Calculated properties

ordered ZnSe0.2Te0.8 (Cm, #8), +1% axial strain in the [001] direction
functional: CHGNet 0.3.0 (machine-learned potential)
strain-induced change in total energy: 0.266 meV/atom
uniaxial stress (tension positive): 0.308 GPa

ZnCu2GeSe4 (Pmn21, #31), biaxially strained by +1.6% in the (100) plane, cell otherwise fixed
functional: r²SCAN
strain-induced change in total energy: 5.167 meV/atom
average of the two in-plane principal stresses (tension taken as positive): 2.403 GPa

AgAlO2 (P63/mmc), +2.4% shear strain between [11-20] and [1-100]
functional: GGA-PBEsol
strain-induced change in total energy: 2.127 meV/atom
τ: 2.565 GPa

Ti2BaO5 (Pnma, #62), (100) biaxial strain, ε = +1.5%
functional: MACE-MPA-0 (machine-learned potential)
strain-induced change in total energy: 3.020 meV/atom
average of the two in-plane principal stresses (tension taken as positive): 2.288 GPa

Sr3V2O8 (R-3m), +2% biaxial strain in the (10-10) plane
functional: MACE-MPA-0 (machine-learned potential)
strain-induced change in total energy: 4.881 meV/atom
average of the two in-plane principal stresses (tension taken as positive): 2.520 GPa

BiAs3Se6 (P21/m), +1.5% biaxial strain in the (001) plane
functional: PET-MAD-S 1.6 (machine-learned potential)
strain-induced change in total energy: 1.740 meV/atom
average of the two in-plane principal stresses (tension taken as positive): 0.621 GPa

WO3 (P4/nmm, #129), sheared by +4.5% between the [100] and [001] axes
functional: LDA
strain-induced change in total energy: 5.419 meV/atom
τ: 2.846 GPa

AuTa4C2As (P-6m2, #187), (0001) biaxial strain, ε = +1.6%
functional: PET-MAD-S 1.6 (machine-learned potential)
strain-induced change in total energy: 5.676 meV/atom
average of the two in-plane principal stresses (tension taken as positive): 3.996 GPa